DFT results

formula; symmetry; case; method; result
La3ScO6; P3m1, #156; on the lattice of La3GdO6; LDA; "mean NN distance 2.301 Å; average Sc-site bond length (4 nearest neighbors) 2.171 Å"
MgSn2ZnO4; Pmmm; on the lattice of MgCd2ZnO4; r²SCAN; "mean NN distance 2.211 Å; average Sn-site bond length (6 nearest neighbors) 2.271 Å"
TiNb2Mo5; Cm, #8; -2.4% biaxial strain in the (001) plane, other dimensions held; r²SCAN; "mean NN distance 2.692 Å; smallest first-neighbour distance of niobium 2.679 Å; largest Nb–ligand distance in the first coordination shell 3.243 Å"
iron mononitride (FeN); Fm-3m, #225; on the lattice of VN; GGA-PBE; "mean NN distance 2.058 Å; average Fe-site bond length (6 nearest neighbors) 2.058 Å"
InAlS3; P63/mmc, #194; +1% uniaxial strain along [11-20], other dimensions held; GGA-PBEsol; "mean NN distance 2.420 Å; smallest first-neighbour distance of sulfur 2.281 Å; largest S–ligand distance in the first coordination shell 2.661 Å"
In4Ga2P3Sb3; P3m1, #156; on the lattice of In4Ga2As3Sb3; GGA-PBEsol; "mean NN distance 2.610 Å; average P-site bond length (4 nearest neighbors) 2.588 Å"
CrHfC2; R-3m, #166; on the lattice of CrNbC2; GGA-PBE; "mean NN distance 2.124 Å; average Hf-site bond length (6 nearest neighbors) 2.238 Å"
alumina (Al2O3); R-3, #148; +4.5% shear strain between [1-100] and [0001]; GGA-PBEsol; "mean NN distance 1.854 Å; smallest first-neighbour distance of oxygen 1.840 Å; largest O–ligand distance in the first coordination shell 2.039 Å"
YPbAsI2; P-6m2, #187; on the lattice of YPbPI2; rVV10; "mean NN distance 3.054 Å; average As-site bond length (3 nearest neighbors) 2.619 Å"
CdZn2O3; Imm2, #44; +1.5% biaxial strain in the (001) plane, other dimensions held; GGA-PBEsol; "mean NN distance 2.020 Å; smallest first-neighbour distance of zinc 1.980 Å; largest Zn–ligand distance in the first coordination shell 2.002 Å"
thallium bromide (TlBr); -; nanosheet, +1.6% biaxial strain in its plane; GGA-PBE; "mean NN distance 3.116 Å; vertical height h between the lowest and highest atoms 3.264 Å; smallest first-neighbour distance of bromine 3.116 Å; largest Br–ligand distance in the first coordination shell 3.411 Å"
CaPd2; Fd-3m, #227; on the lattice of BaPd2; GGA-PBEsol; "mean NN distance 2.971 Å; average Ca-site bond length (16 nearest neighbors) 3.331 Å"
BiAlO3; P4mm; on the lattice of BiRuO3; rev-vdW-DF2; "mean NN distance 2.047 Å; average Al-site bond length (6 nearest neighbors) 2.009 Å"
Ca2CdNiO6; P4/mmm, #123; on the lattice of Ca2MnNiO6; GGA-PBEsol; "mean NN distance 1.944 Å; average Cd-site bond length (6 nearest neighbors) 1.897 Å"
ScTiInC; P-6m2, #187; +1.8% shear strain between [0001] and [11-20]; GGA-PBEsol; "mean NN distance 2.386 Å; smallest first-neighbour distance of titanium 2.108 Å; largest Ti–ligand distance in the first coordination shell 2.112 Å"
SrCaZr2O6; P4/mmm, #123; on the lattice of BaCaZr2O6; GGA-PBE; "mean NN distance 2.254 Å; average Sr-site bond length (12 nearest neighbors) 2.968 Å"
β-mercury sulfide; -; on the lattice of CdS; GGA-PBEsol; "mean NN distance 2.523 Å; average Hg-site bond length (4 nearest neighbors) 2.523 Å"
TaNbCN; P3m1, #156; +2.4% biaxial strain in the (11-20) plane, other dimensions held; GGA-PBEsol; "mean NN distance 2.061 Å; smallest first-neighbour distance of niobium 2.078 Å; largest Nb–ligand distance in the first coordination shell 2.134 Å"
Sn4GeSi3; Pmm2; +2.4% biaxial strain in the (010) plane, other dimensions held; r²SCAN; "mean NN distance 2.612 Å; smallest first-neighbour distance of tin 2.631 Å; largest Sn–ligand distance in the first coordination shell 2.824 Å"
BaCaRu2O6; P4/mmm, #123; on the lattice of BaCaSn2O6; GGA-PBEsol; "mean NN distance 2.188 Å; average Ru-site bond length (6 nearest neighbors) 2.040 Å"
CdZnO2; R3m, #160; +3% uniaxial strain along [0001], other dimensions held; GGA-PBE; "mean NN distance 2.072 Å; smallest first-neighbour distance of zinc 1.993 Å; largest Zn–ligand distance in the first coordination shell 2.087 Å"
SnSi3; P3m1, #156; on the lattice of GeSi3; GGA-PBE; "mean NN distance 2.341 Å; average Sn-site bond length (4 nearest neighbors) 2.471 Å"
wurtzite mercury telluride; -; on the lattice of CdTe; GGA-PBEsol; "mean NN distance 2.810 Å; average Hg-site bond length (4 nearest neighbors) 2.812 Å"
GeSi2O6; C222, #21; +1.6% biaxial strain in the (001) plane, other dimensions held; GGA-PBEsol; "mean NN distance 1.638 Å; smallest first-neighbour distance of germanium 1.741 Å; largest Ge–ligand distance in the first coordination shell 1.741 Å"
CoNiSi4; P4/nmm; +1.8% shear strain between [001] and [100]; GGA-PBEsol; "mean NN distance 2.290 Å; smallest first-neighbour distance of nickel 2.298 Å; largest Ni–ligand distance in the first coordination shell 2.363 Å"
CoAg; P-6m2, #187; on the lattice of CoCu; GGA-PBE; "mean NN distance 2.492 Å; average Ag-site bond length (12 nearest neighbors) 2.532 Å"
WMoTe4; -; nanosheet; GGA-PBEsol; "mean NN distance 2.702 Å; vertical height h between the lowest and highest atoms 3.612 Å; lattice parameter a 3.486 Å; b lattice parameter 6.040 Å; average Te-site bond length (3 nearest neighbors) 2.704 Å"
HgZnSSe; R3m, #160; +3% biaxial strain in the (0001) plane, other dimensions held; GGA-PBEsol; "mean NN distance 2.444 Å; smallest first-neighbour distance of selenium 2.532 Å; largest Se–ligand distance in the first coordination shell 2.675 Å"
CoNiF4; Cmmm, #65; +3.6% biaxial strain in the (001) plane, other dimensions held; GGA-PBE; "mean NN distance 2.073 Å; smallest first-neighbour distance of nickel 2.066 Å; largest Ni–ligand distance in the first coordination shell 2.109 Å"
WSSe; -; nanosheet; LDA; "mean NN distance 2.426 Å; vertical height h between the lowest and highest atoms 3.223 Å; lattice parameter a 3.182 Å; average W-site bond length (6 nearest neighbors) 2.445 Å"
BiSbTe3; -; nanosheet, +0.8% biaxial strain in its plane; GGA-PBEsol; "mean NN distance 3.041 Å; vertical height h between the lowest and highest atoms 7.362 Å; smallest first-neighbour distance of bismuth 3.039 Å; largest Bi–ligand distance in the first coordination shell 3.224 Å"
Ga2AlSb3; I-4m2, #119; -3% biaxial strain in the (001) plane, other dimensions held; GGA-PBEsol; "mean NN distance 2.599 Å; smallest first-neighbour distance of gallium 2.595 Å; largest Ga–ligand distance in the first coordination shell 2.598 Å"